Computed values

Mo-V-Cr-Co compound Mo₄V₅CrCo₂ (space group C2/m, monoclinic) by DFT-r2SCAN -> average DOS within approximately ±0.4 eV of the Fermi level 1.256 states/eV per atom, G_VRH 78.14 GPa, VRH Young's modulus 211.8 GPa, Poisson's ratio ν_H in the Hill approximation 0.355, aggregate compressional wave velocity V_P 6.437 km/s, polycrystalline transverse sound velocity 3.050 km/s
iron silicide (Fe₁₁Si₅) (space group Pm3̄m, cubic) by MS-PBEl -> average DOS within approximately ±0.4 eV of the Fermi level 0.579 states/eV per atom, DOS spin polarization near E_F 65.13 %, largest local spin magnetic moment μ_spin 2.771 μB